Computed values

- eitelite C$_2$MgNa$_2$O$_6$: HSE06 calculated minimum direct energy gap 6.68 eV, calculated SOC-corrected band gap 6.58 eV